Simulation summary

1. F adatom defect in free-standing monolayer MoTe2 (2H phase): r2SCAN+rVV10 (remark: not checked against measurements) binding energy of the free neutral atom to the sheet (positive if bound) 2.24 eV
2. Al adatom defect in free-standing monolayer MoS2 (2H phase): rev-vdW-DF2 (remark: depends on the cell's size; a carrier spreads over the cell; not checked against measurements) binding energy of the free neutral atom to the sheet (positive if bound) 1.60 eV